Calculated properties

With r2SCAN+rVV10, we obtain for polar orthorhombic (Pca21) ZrO2 with Sn on 25% of the cation sites (stress-free, single Zr24Sn8O64 special quasirandom structure, collective polarization reversal through the nonpolar tetragonal intermediate) (remark: this method missed its lab check; real films switch at far lower fields) a forward intrinsic coercive field (maximum-slope estimate from the switching path) of 14.6 MV/cm and a backward-switching intrinsic E_c, from the steepest gradient of the energy–polarization path of 8.2 MV/cm.